Q: What does rev-vdW-DF2 give for the surface reaction (CH3)2NNH2_ads → N(CH3)2_ads + NH2_ads on Mo(110) with an O precoverage of 10.7 × 10¹⁴ atoms/cm² (1.12 nm² cell) (remark: this method missed its lab check on clean surfaces' barriers; the layer has a lower arrangement that the search missed)?
A: The change in transition-state energy from the clean surface, with both energies relative to the gas is 0.22 eV.

Task: estimate the optB88-vdW//rev-vdW-DF2 result for HCOOH* → COOH* + H* on Ir(211) at a MeCp precoverage of 1.6 nm⁻² (1.82 nm² cell) (remark: the same calculation in rev-vdW-DF2 missed its lab check on clean surfaces' barriers; the clean surface's cell may differ in width; the clean surface's value is doubtful).
Answer: change in transition-state energy from the clean surface, with both energies relative to the gas 0.06 eV

Q: What does RPBE//rev-vdW-DF2 give for Rh(CH2CHCH2)3* → Rh(CH2CHCH2)2* + CH2CHCH2* on CO-precovered Rh(211) (7.3 CO/nm²) (1.78 nm² cell) (remark: it binds differently on the clean surface; the clean surface's value is doubtful)?
A: The change in transition-state energy from the clean surface, with both energies relative to the gas is 3.11 eV.